DFT results

* HfO₂ (space group Pca2₁), (Hᵢ–F_O) defect complex, ground-state structure at each charge state q: DD-r²SCAN (remark: not checked against measurements) relaxation volume in charge state -2 with the Fermi level at the valence band maximum 7.1 Å3, relaxation volume ΔV_rel of the -2 charge state, Fermi energy at the conduction band edge 3.4 Å3, gradient of formation energy against tensile biaxial strain, (001) plane, charge -2, p-type limit (EF at VBM) -48 meV/%, dE_f/dε (uniaxial stress ∥ [100], tensile ε > 0, q = -2, EF = E_VBM) 35 meV/%
* GaInO₄Zn (space group P2/m), Co_Ga, no cation disorder, lowest-energy defect geometry at each charge: r²SCAN (remark: not checked against measurements) relaxation volume in charge state -1 with the Fermi level at the valence band maximum 1.3 Å3, relaxation volume ΔV_rel of the -1 charge state, Fermi energy at the conduction band edge -1.9 Å3
* beta-Ga₂O₃, Ca_Ga, ground-state structure at each charge state q: HSE (remark: not checked against measurements) V_rel (q = 0) 13.4 Å3
* HfZrO4 (space group Pc), Co on Hf's site, an ordered alloy, in its lowest form at each charge: r²SCAN (remark: not checked against measurements) relaxation volume in charge state -3 with the Fermi level at the valence band maximum 5.7 Å3, relaxation volume ΔV_rel of the -3 charge state, Fermi energy at the conduction band edge -0.6 Å3
* theta-NTa (space group P6̄m2), Cr_Ta: GGA-PBEsol (remark: not checked against measurements) relaxation volume -4.8 Å3, slope of the defect formation energy versus biaxial strain in the (001) plane (tensile positive) 130 meV/%, ∂E_form/∂ε for [100] uniaxial loading with free lateral relaxation, tensile strain positive 46 meV/%
* Si, Bᵢ, in the most stable geometry along its diffusion pathway: r²SCAN (remark: a rival form or path lies close; this method missed its lab check) relaxation volume in charge state +1 with the Fermi level at the valence band maximum -3.6 Å3, relaxation volume ΔV_rel of the +1 charge state, Fermi energy at the conduction band edge -6.4 Å3
* W, Sc_W: RPBE (remark: the same calculation in PBEsol missed its lab check) relaxation volume 2.6 Å3, slope of the defect formation energy versus biaxial strain in the (110) plane (tensile positive) -57 meV/%, ∂E_form/∂ε for [100] uniaxial loading with free lateral relaxation, tensile strain positive -22 meV/%
* Al₂Cu (space group I4/mcm), Hf_Al: r²SCAN Ω_rel (supercell size: 192 sites) 6.4 Å3, separation between the defect atom and its nearest Cu neighbour 2.77 Å, off-centre displacement of the Hf defect atom from its site 0.48 Å
* 4H-SiC (space group P63mc), Hg on Si's site, in its lowest form at each charge: DD-r²SCAN (remark: not checked against measurements) relaxation volume in charge state -2 with the Fermi level at the valence band maximum 12.4 Å3, relaxation volume ΔV_rel of the -2 charge state, Fermi energy at the conduction band edge 11.4 Å3, gradient of formation energy against tensile biaxial strain, (001) plane, charge -2, p-type limit (EF at VBM) -259 meV/%, dE_f/dε (uniaxial stress ∥ [100], tensile ε > 0, q = -2, EF = E_VBM) -103 meV/%
* MnP-type NiSi (space group Pnma), Pd on Ni's site: GGA-PBEsol (remark: not checked against measurements) relaxation volume 6.1 Å3, slope of the defect formation energy versus biaxial strain in the (001) plane (tensile positive) -66 meV/%, ∂E_form/∂ε for [100] uniaxial loading with free lateral relaxation, tensile strain positive -29 meV/%
* Ru, Fᵢ, in the most stable geometry along its diffusion pathway: RPBE (remark: the same calculation in PBEsol missed its lab check) relaxation volume 14.4 Å3
* SeZn, Hᵢ, ground-state structure at each charge state q: HSE (remark: not checked against measurements) relaxation volume in charge state +1 with the Fermi level at the valence band maximum 15.9 Å3, relaxation volume ΔV_rel of the +1 charge state, Fermi energy at the conduction band edge 27.5 Å3, gradient of formation energy against tensile biaxial strain, (001) plane, charge +1, p-type limit (EF at VBM) -53 meV/%, dE_f/dε for uniaxial stress ∥ [110] (ε > 0 in tension, q = +1, EF = E_VBM, min. over orientations) -35 meV/%, strain coefficient of the formation energy (tension positive) for uniaxial loading along [110] with free lateral relaxation, most positive over orientations, charge +1, Fermi level at EV -18 meV/%
* AlP (space group F4̄3m), As on Al's site at the intrinsic stacking fault on (111), net charge 0 e: r²SCAN (VASP) V_rel (far from the fault) 7.4 Å3
* L12 Al₃Sc (space group Pm3̄m), S_Al: GGA-PBEsol (remark: not checked against measurements) relaxation volume 1.2 Å3, lowest (most negative or least positive) strain derivative of the formation energy among defect orientations, (001) biaxial tension -52 meV/%, maximum dE_f/dε over defect orientations for biaxial tensile strain in the (001) plane 71 meV/%, rate of change of the formation energy with uniaxial-stress tensile strain along [100], lowest value over orientations -72 meV/%, dE_f/dε for uniaxial stress ∥ [100] (ε > 0 in tension, max. over orientations) 29 meV/%
* alpha-quartz O₂Si, (Fᵢ–B_Si) defect complex, ground-state structure at each charge state q: HSE (remark: not checked against measurements) relaxation volume in charge state -1 with the Fermi level at the valence band maximum 5.6 Å3, relaxation volume ΔV_rel of the -1 charge state, Fermi energy at the conduction band edge -11.2 Å3
* Rh, Hf_Rh: r²SCAN (remark: the same calculation in PBEsol missed its lab check) relaxation volume 5.7 Å3, slope of the defect formation energy versus biaxial strain in the (111) plane (tensile positive) -146 meV/%, ∂E_form/∂ε for [100] uniaxial loading with free lateral relaxation, tensile strain positive -39 meV/%
* wurtzite GaN (space group P63mc), interstitial P, in the lowest form on its migration path: HSE (remark: not checked against measurements) relaxation volume in charge state +3 with the Fermi level at the valence band maximum 19.2 Å3, relaxation volume ΔV_rel of the +3 charge state, Fermi energy at the conduction band edge 37.5 Å3
* AlN, (V_N–Ge_Al) defect complex, ground-state structure at each charge state q: DD-r²SCAN (remark: not checked against measurements) relaxation volume in charge state +1 with the Fermi level at the valence band maximum 0.8 Å3, relaxation volume ΔV_rel of the +1 charge state, Fermi energy at the conduction band edge 7.9 Å3, gradient of formation energy against tensile biaxial strain, (001) plane, charge +1, p-type limit (EF at VBM) 70 meV/%, dE_f/dε for uniaxial stress ∥ [100] (ε > 0 in tension, q = +1, EF = E_VBM, min. over orientations) 2 meV/%, strain coefficient of the formation energy (tension positive) for uniaxial loading along [100] with free lateral relaxation, most positive over orientations, charge +1, Fermi level at EV 71 meV/%
* fluorite-type CoSi₂ (space group Fm3̄m), Ag_Co: RPBE (remark: not checked against measurements) relaxation volume 12.5 Å3, slope of the defect formation energy versus biaxial strain in the (001) plane (tensile positive) -100 meV/%, ∂E_form/∂ε for [100] uniaxial loading with free lateral relaxation, tensile strain positive -31 meV/%
* B2 AlNi, Ge_Ni: r²SCAN (remark: not checked against measurements) relaxation volume 7.5 Å3, slope of the defect formation energy versus biaxial strain in the (001) plane (tensile positive) -60 meV/%, ∂E_form/∂ε for [100] uniaxial loading with free lateral relaxation, tensile strain positive -18 meV/%
* HfSiO4 (space group I41/amd), interstitial B, in the lowest form on its migration path: r²SCAN (remark: a rival form or path lies close; not checked against measurements) relaxation volume in charge state -1 with the Fermi level at the valence band maximum 12.9 Å3, relaxation volume ΔV_rel of the -1 charge state, Fermi energy at the conduction band edge 8.9 Å3
* C (space group Fd3̄m), (V_C–Al_C) defect complex, ground-state structure at each charge state q: HSE relaxation volume in charge state -2 with the Fermi level at the valence band maximum 5.0 Å3, relaxation volume ΔV_rel of the -2 charge state, Fermi energy at the conduction band edge 3.3 Å3, (dE_f/dε_∥)_min over orientations, (001) biaxial strain, tension positive, q = -2, EF = E_VBM -297 meV/%, maximum dE_f/dε over defect orientations for biaxial tensile strain in the (001) plane, q = -2, EF at the VBM -237 meV/%, dE_f/dε for uniaxial stress ∥ [110] (ε > 0 in tension, q = -2, EF = E_VBM, min. over orientations) -302 meV/%, strain coefficient of the formation energy (tension positive) for uniaxial loading along [110] with free lateral relaxation, most positive over orientations, charge -2, Fermi level at EV 8 meV/%
* Ge, (Oᵢ–Fᵢ) defect complex, ground-state structure at each charge state q: r²SCAN relaxation volume in charge state -1 with the Fermi level at the valence band maximum 16.8 Å3, relaxation volume ΔV_rel of the -1 charge state, Fermi energy at the conduction band edge 9.3 Å3, (dE_f/dε_∥)_min over orientations, (001) biaxial strain, tension positive, q = -1, EF = E_VBM -105 meV/%, maximum dE_f/dε over defect orientations for biaxial tensile strain in the (001) plane, q = -1, EF at the VBM -94 meV/%, dE_f/dε for uniaxial stress ∥ [110] (ε > 0 in tension, q = -1, EF = E_VBM, min. over orientations) -89 meV/%, strain coefficient of the formation energy (tension positive) for uniaxial loading along [110] with free lateral relaxation, most positive over orientations, charge -1, Fermi level at EV -4 meV/%
* monoclinic ZrO2 (space group P21/c), Al on Zr's site next to a vacancy of O, in its lowest form at each charge: r²SCAN (remark: not checked against measurements) V_rel (q = 0) -2.2 Å3